Computed values

* Hg₂CdSeS₂ (Cmc2₁): r2SCAN+rVV10 bulk modulus K 59 GPa
* SrZn₂O₃ (Immm): DD-r2SCANH with spin-orbit coupling calculated band gap Eg 4.0 eV